Relaxed structures from a DFT study of S on O's site next to interstitial Cu in HfO2 (P21/c); on the O site with 3 Hf at a mean 2.08 Å

They can include metastable forms, forms that only their symmetry keeps from distorting, and reference structures, such as a clean host or a free molecule. Many lattices were held, and may come from another functional. Learned potentials proposed many of the starting structures, and made any amorphous part.

A supercell with the defect (1 Cu, 48 Hf, 95 O and 1 S atoms, charge +2, net moment 1 μB), relaxed in HSE06:
145
Lattice="-4.2489 10.3633 -5.2169 4.2489 10.3633 5.2169 11.0918 -5.1816 -5.2374" pbc="T T T"
Hf 7.34 5.227 -8.702
O 6.007 6.518 -7.86
O 6.676 9.015 -7.755
O 6.515 3.751 -7.621
O 8.446 0.843 -7.027
O 3.29 5.983 -6.978
O 8.466 11.205 -7.027
O 8.281 5.836 -6.846
Hf 5.104 10.137 -6.767
Hf 4.984 4.952 -6.64
Hf 7.302 2.341 -6.272
Hf 7.287 7.548 -6.288
Hf 2.215 7.556 -6.305
O 9.035 -1.731 -6.054
O 9.059 3.394 -6.081
O 3.936 8.615 -6.053
O 9.045 8.583 -6.103
O 3.877 3.412 -5.993
O -1.232 8.772 -5.975
O 10.834 6.441 -5.36
O 10.78 -3.951 -5.332
O 5.739 1.246 -5.334
O 10.86 1.275 -5.349
O 5.703 6.426 -5.287
O 0.611 6.473 -5.326
O 0.647 11.647 -5.342
O 5.718 11.608 -5.343
O 10.847 11.614 -5.348
O 1.117 9.123 -5.154
O 6.194 3.914 -5.079
O 6.221 9.098 -5.126
Cu -1.751 10.44 -5.12
O 8.057 1.742 -4.407
O 2.92 6.934 -4.407
O 8.007 6.963 -4.382
O 2.914 12.138 -4.403
O 7.988 12.087 -4.427
Hf 9.768 -2.378 -4.172
Hf 9.79 2.813 -4.159
Hf 9.756 7.991 -4.159
Hf 4.643 2.8 -4.12
Hf -0.427 7.944 -4.125
Hf 4.656 7.986 -4.136
Hf 9.679 13.097 -4.146
Hf 4.668 13.179 -4.136
Hf -0.184 13.315 -4.116
S -2.36 12.307 -4.023
Hf 6.927 0.205 -3.744
Hf 12.014 0.226 -3.721
Hf 1.773 5.41 -3.699
Hf 6.877 5.396 -3.697
Hf 11.986 5.405 -3.718
Hf 1.782 10.591 -3.689
Hf 6.845 10.561 -3.695
Hf 11.978 10.566 -3.717
Hf 6.878 15.758 -3.714
O 8.633 -0.845 -3.458
O 8.612 4.338 -3.46
O 8.598 9.526 -3.46
O 3.49 4.344 -3.43
O -1.741 9.519 -3.446
O 3.481 9.509 -3.428
O 3.512 14.721 -3.428
O 8.624 14.709 -3.426
O 5.345 1.321 -2.746
O 10.432 1.334 -2.744
O 0.191 6.528 -2.718
O 5.305 6.525 -2.709
O 10.418 6.521 -2.75
O 0.23 11.746 -2.72
O 5.29 11.697 -2.721
O 10.412 11.669 -2.747
O 5.313 16.893 -2.738
O 5.865 -1.355 -2.556
O 5.782 3.835 -2.505
O 10.91 3.847 -2.531
O 0.67 3.897 -2.532
O 0.607 9.049 -2.535
O 5.781 9.032 -2.504
O 10.899 9.022 -2.536
O 5.797 14.195 -2.506
O 0.765 14.266 -2.494
O 7.611 0.833 -1.811
O 7.604 6.029 -1.798
O 12.709 6.042 -1.821
O 2.489 6.054 -1.798
O 2.5 11.223 -1.799
O 7.598 11.226 -1.805
O 2.552 16.497 -1.806
O 2.531 0.858 -1.669
Hf 4.422 -0.201 -1.644
Hf 9.347 4.982 -1.558
Hf 9.33 10.153 -1.559
Hf -0.916 4.997 -1.529
Hf 4.231 5.001 -1.54
Hf -0.943 10.17 -1.498
Hf 4.216 10.153 -1.525
Hf -0.901 15.334 -1.534
Hf 4.244 15.341 -1.541
Hf 1.295 2.501 -1.164
Hf 6.51 2.395 -1.115
Hf 11.524 2.371 -1.118
Hf 1.323 7.58 -1.085
Hf 6.447 7.564 -1.1
Hf 11.556 7.568 -1.112
Hf 1.34 12.745 -1.073
Hf 6.412 12.718 -1.076
Hf 1.294 17.91 -1.069
O 3.104 3.447 -0.822
O 8.214 3.436 -0.842
O 13.263 3.427 -0.833
O 3.05 8.643 -0.814
O 8.173 8.64 -0.836
O 3.059 13.836 -0.818
O 9.991 6.443 -0.136
O 4.875 6.474 -0.098
O 4.864 11.616 -0.101
O 10.483 3.932 0.093
O 0.231 3.973 0.053
O 5.476 4.017 0.068
O 0.235 9.135 0.089
O 5.362 9.124 0.127
O 10.486 9.115 0.068
O 0.235 14.292 0.094
O 5.357 14.309 0.1
O 0.188 19.437 0.174
O 12.274 6.932 0.809
O 2.045 6.959 0.817
O 7.203 6.953 0.785
O 2.063 12.104 0.803
O 2.077 17.283 0.805
O 7.154 12.081 0.87
Hf 8.937 7.985 1.036
Hf 3.781 7.999 1.085
Hf 3.783 13.186 1.064
Hf 6.066 5.482 1.532
Hf 5.996 10.552 1.537
O 2.751 4.445 1.739
O 2.634 9.532 1.796
O 7.762 9.505 1.818
O 2.616 14.692 1.796
O 4.467 6.556 2.522
O 4.485 11.732 2.511
O 4.93 9.059 2.765
Hf 3.318 10.147 3.709
